{"compound": "rock-salt europium sulfide", "space_group": "Fm-3m, cubic", "method": "DFT (LDA)", "1/α at 30.4 nm (TDDFT) [nm]": 24.4, "1/α at 58.4 nm (TDDFT) [nm]": 16.8, "TDDFT reflectance at 30.4 nm [%]": 0.98, "TDDFT reflectance at 58.4 nm [%]": 2.1, "ratio of the absorption depth at 30.4 nm to that at 58.4 nm": 1.5}
{"compound": "AlHS2", "space_group": "Cc, monoclinic", "method": "DFT (LDA)", "1/α at 30.4 nm (TDDFT) [nm]": 375.5, "1/α at 58.4 nm (TDDFT) [nm]": 22.8, "TDDFT reflectance at 30.4 nm [%]": 0.18, "TDDFT reflectance at 58.4 nm [%]": 6.8, "ratio of the absorption depth at 30.4 nm to that at 58.4 nm": 16.4}
{"compound": "hexagonal lanthanum chloride", "method": "DFT (LDA)", "1/α at 30.4 nm (TDDFT) [nm]": 72.6, "1/α at 58.4 nm (TDDFT) [nm]": 8.8, "TDDFT reflectance at 30.4 nm [%]": 0.70, "TDDFT reflectance at 58.4 nm [%]": 7.3, "ratio of the absorption depth at 30.4 nm to that at 58.4 nm": 8.2}
{"compound": "PaOS", "space_group": "P4/nmm, tetragonal", "method": "DFT (LDA)", "1/α at 30.4 nm (TDDFT) [nm]": 17.6, "1/α at 58.4 nm (TDDFT) [nm]": 9.9, "TDDFT reflectance at 30.4 nm [%]": 2.12, "TDDFT reflectance at 58.4 nm [%]": 7.9, "ratio of the absorption depth at 30.4 nm to that at 58.4 nm": 1.8}
{"compound": "YbHCl", "space_group": "P4/nmm, tetragonal", "method": "DFT (LDA)", "1/α at 30.4 nm (TDDFT) [nm]": 21.6, "1/α at 58.4 nm (TDDFT) [nm]": 14.1, "TDDFT reflectance at 30.4 nm [%]": 0.90, "TDDFT reflectance at 58.4 nm [%]": 5.4, "ratio of the absorption depth at 30.4 nm to that at 58.4 nm": 1.5}
{"compound": "hafnium nitride (HfN)", "space_group": "P63/mmc, hexagonal", "method": "DFT (LDA)", "1/α at 30.4 nm (TDDFT) [nm]": 5.3, "1/α at 58.4 nm (TDDFT) [nm]": 6.8, "TDDFT reflectance at 30.4 nm [%]": 5.49, "TDDFT reflectance at 58.4 nm [%]": 19.3}
{"compound": "cubic perovskite cesium calcium chloride", "method": "DFT (LDA)", "1/α at 30.4 nm (TDDFT) [nm]": 52.6, "1/α at 58.4 nm (TDDFT) [nm]": 14.7, "TDDFT reflectance at 30.4 nm [%]": 0.55, "TDDFT reflectance at 58.4 nm [%]": 6.1, "ratio of the absorption depth at 30.4 nm to that at 58.4 nm": 3.6}
{"compound": "potassium magnesium chloride (KMgCl3)", "space_group": "Pm-3m, cubic", "method": "DFT (LDA)", "1/α at 30.4 nm (TDDFT) [nm]": 106.8, "1/α at 58.4 nm (TDDFT) [nm]": 12.7, "TDDFT reflectance at 30.4 nm [%]": 0.47, "TDDFT reflectance at 58.4 nm [%]": 5.2, "ratio of the absorption depth at 30.4 nm to that at 58.4 nm": 8.4}
{"compound": "RaH2", "space_group": "P4/nmm", "method": "DFT (LDA)", "1/α at 30.4 nm (TDDFT) [nm]": 132.2, "1/α at 58.4 nm (TDDFT) [nm]": 8.4, "TDDFT reflectance at 30.4 nm [%]": 0.19, "TDDFT reflectance at 58.4 nm [%]": 9.3, "ratio of the absorption depth at 30.4 nm to that at 58.4 nm": 15.7}
{"compound": "RhIrBeB2", "space_group": "P4/nmm", "method": "DFT (LDA)", "1/α at 30.4 nm (TDDFT) [nm]": 18.5, "1/α at 58.4 nm (TDDFT) [nm]": 5.8, "TDDFT reflectance at 30.4 nm [%]": 1.59, "TDDFT reflectance at 58.4 nm [%]": 29.8}
{"compound": "Li4P2S6", "space_group": "P-31m", "method": "DFT (LDA)", "1/α at 30.4 nm (TDDFT) [nm]": 369.0, "1/α at 58.4 nm (TDDFT) [nm]": 19.9, "TDDFT reflectance at 30.4 nm [%]": 0.21, "TDDFT reflectance at 58.4 nm [%]": 9.1, "ratio of the absorption depth at 30.4 nm to that at 58.4 nm": 18.5}
{"compound": "osmium beryllium boride Os2BeB", "space_group": "P-6m2, hexagonal", "method": "DFT (LDA)", "1/α at 30.4 nm (TDDFT) [nm]": 22.9, "1/α at 58.4 nm (TDDFT) [nm]": 5.0, "TDDFT reflectance at 30.4 nm [%]": 1.41, "TDDFT reflectance at 58.4 nm [%]": 37.1}